{"compound": "monoclinic FeNiSe4", "space_group": "P2_1/c, No. 14", "method": "BEEF-vdW", "magnetization M [μB per atom]": 0.09}
{"compound": "SrO2", "space_group": "Cmcm", "system": "La substituting for Sr, 1 in 12", "method": "GGA-PBEsol", "substitution energy [eV]": -1.64}
{"compound": "Hf2CuGe2", "space_group": "C2/m", "method": "HSE", "calculated band-gap energy [eV]": 0.00}
{"compound": "Au3SnBiSb", "space_group": "Cmcm", "method": "TM", "remark": "doubtful: it includes the strain energy of another functional's geometry", "formation energy from the elements [eV atom⁻¹]": 0.01}
{"compound": "monoclinic ZrNbNiSi2(100)", "space_group": "C2/m, No. 12", "system": "8.7 Å film", "method": "optB88-vdW", "D(E) averaged from about 0.2 eV below to about 0.2 eV above EF [states/eV per atom]": 0.761}
{"compound": "monoclinic CaMgAuIn(110)", "space_group": "C2/m, No. 12", "system": "8.2 Å film", "method": "r2SCAN+SOC", "work function [eV]": 3.85}
{"compound": "willemite-type Zn2GeO4", "method": "DSH", "calculated maximum bandgap in the neighbourhood of the Fermi energy [eV]": 5.925, "calculated highest occupied to lowest unoccupied eigenvalue gap [eV]": 5.925, "experiment": "band gap 4.9 eV (300 K)"}
{"compound": "hexagonal SrCu3(11-20)", "space_group": "P6_3/mmc, No. 194", "system": "10.4 Å film", "method": "HISS", "remark": "doubtful", "D(E) averaged from about 0.2 eV below to about 0.2 eV above EF [states/eV per atom]": 0.443}
{"compound": "monoclinic Hf3WAl8", "space_group": "Cm, No. 8", "system": "neutral vacancy on the hafnium sublattice (V_Hf) (next to 12 Al and 4 Hf), 36-atom cell", "method": "SOGGA", "D(E) averaged from about 0.4 eV below to about 0.4 eV above EF [states/eV per atom]": 0.491}
{"compound": "orthorhombic IrPtSi4", "space_group": "Fddd, No. 70", "method": "GGA-PBEsol", "D(E) averaged from about 0.4 eV below to about 0.4 eV above EF [states/eV per atom]": 0.213}
{"compound": "hexagonal La2Ni3Ge(11-20)", "space_group": "P-6m2, No. 187", "system": "6.1 Å film", "method": "GGA-PBEsol", "E_surf [J/m2]": 1.48}
{"compound": "orthorhombic Ta2RuCo5", "space_group": "Cmmm, No. 65", "method": "DFT-LDA", "D(E) averaged from about 0.4 eV below to about 0.4 eV above EF [states/eV per atom]": 1.151}
{"compound": "Pt3AuZn2", "space_group": "P4/mmm", "method": "r2SCAN+rVV10", "D(E) averaged from about 0.4 eV below to about 0.4 eV above EF [states/eV per atom]": 0.312}
{"compound": "hexagonal WPt3", "space_group": "P6_3/mmc, No. 194", "system": "tantalum incorporated on the tungsten sublattice (Ta_W), 1 in 6", "method": "GGA-PBEsol", "D(E) averaged from about 0.4 eV below to about 0.4 eV above EF [states/eV per atom]": 0.563}
{"compound": "tetragonal Ag3In", "space_group": "I4/mmm, No. 139", "system": "gallium incorporated on the indium sublattice (Ga_In), 12.5% Ga", "method": "GGA-PBEsol", "remark": "doubtful: the k-mesh, or the interpolation on it, may be too coarse", "D(E) averaged from about 0.4 eV below to about 0.4 eV above EF [states/eV per atom]": 0.289}
{"compound": "HfPtS4", "space_group": "C2/m", "system": "sheet, 2 layers", "method": "PET-MAD-S 1.6+D3(BJ) (machine-learned potential)", "cleavage energy Ecl [J/m2]": 0.36}
{"compound": "Cu2HfSe2Te", "space_group": "P-1", "system": "I substituting for Se (next to 3 Cu and 1 Hf), 1 in 8", "method": "HSE", "calculated maximum bandgap in the neighbourhood of the Fermi energy [eV]": 0.689, "calculated highest occupied to lowest unoccupied eigenvalue gap [eV]": 0.000}
{"compound": "tetragonal MgIr4(110)", "space_group": "I4/m, No. 87", "system": "4.3 Å film", "method": "r²SCAN", "work function [eV]": 4.75}
{"compound": "CuAl5", "system": "(110)-oriented slab, about 9 Å thick ({111} on the underlying cubic axes), with Mg for the outermost Al", "method": "GGA-PBEsol", "work function [eV]": 3.73}
{"compound": "tetragonal Ag8As(100)", "space_group": "I4/mmm, No. 139", "system": "17.3 Å film", "method": "r2SCAN+SOC", "remark": "doubtful: it includes the strain energy of another functional's geometry", "E_surf [J/m2]": 1.02}
{"compound": "monoclinic Sc6S5", "space_group": "C2/m, No. 12", "method": "MS-PBEl", "D(E) averaged from about 0.4 eV below to about 0.4 eV above EF [states/eV per atom]": 0.489}
{"compound": "cubic RuPdAs(110)", "space_group": "F-43m, No. 216", "system": "10.1 Å film", "method": "HSE", "calculated band-gap energy [eV]": 0.00}
{"compound": "La6PAs5", "space_group": "C2/m", "method": "SevenNet-l3i5 (machine-learned potential)", "bulk elastic modulus [GPa]": 67}
{"compound": "Pt3TeS4Se", "system": "neutral selenium-on-sulfur antisite (Se_S) (site 2 of 2) in a sheet, 36-atom cell", "method": "HISS", "remark": "doubtful", "ionisation energy [eV]": 6.16}
{"compound": "orthorhombic Y3Ni2Si2(010)", "space_group": "Immm, No. 71", "system": "4.1 Å film", "method": "DFT-LDA", "D(E) averaged from about 0.2 eV below to about 0.2 eV above EF [states/eV per atom]": 0.975}
{"compound": "orthorhombic K4Cd2PbSn", "space_group": "Amm2, No. 38", "method": "PET-OMAD-S (machine-learned potential)", "average volume per atom [Å³ per atom]": 36.9}
{"compound": "Y8GaP3Se4", "space_group": "R-3m", "system": "Cl substituting for Se (site 2 of 2), 1 in 8", "method": "r²SCAN", "D(E) averaged from about 0.4 eV below to about 0.4 eV above EF [states/eV per atom]": 0.305}
{"compound": "rhombohedral Na2ZrTeO6", "space_group": "R-3, No. 148", "system": "indium incorporated on the zirconium sublattice (In_Zr), 1 in 4", "method": "DD-RSH-CAM", "remark": "doubtful", "net spin magnetisation per cell [μB]": 0.500, "highest spin magnetic moment among all atomic sites [μB]": 0.070}
{"compound": "TaRh", "system": "(001)-oriented slab, about 11 Å thick ({0001} on the underlying hexagonal axes), with Cu for the outermost Rh", "method": "GGA-PBEsol", "calculated band-gap energy [eV]": 0.00}
{"compound": "Hf3Ru4Ge", "space_group": "Pmmm", "system": "Si substituting for Ge, 1 in 4", "method": "r²SCAN", "substitution energy [eV]": -0.51}
{"compound": "BaCrNiAs2", "space_group": "I-4m2", "system": "neutral Cr-on-As antisite, 25-atom cell, from the pure elements", "method": "r²SCAN", "remark": "doubtful", "defect formation energy [eV]": 4.30}
{"compound": "ScCuOS", "space_group": "P4/nmm", "method": "HLE17", "calculated band-gap energy [eV]": 1.85}